TlGa2VSe6 [P1] by r²SCAN+rVV10 -> lowest optical phonon frequency 20 cm⁻¹, ω_max(Γ) with LO–TO splitting 393 cm⁻¹, frequency ω for in-phase motion of thallium and its periodic copies 28 cm⁻¹
Na2LiGa3I12 [I-4] by r²SCAN+rVV10 -> formation energy per atom -0.83 eV/atom